Simulation summary

Crystal & Symmetry & System & Functional & Result \\
\hline
Sb$_3$AsSe$_6$ & #11 & - & r2SCAN+D3(BJ) & lattice parameter a 11.91 angstrom; unit-cell edge length b 3.914 angstrom; lattice parameter c 12.46 angstrom \\
AgBaI$_3$(001) surface & #12 & 10.2 Å thick film & r2SCAN meta-GGA & EA 2.46 eV \\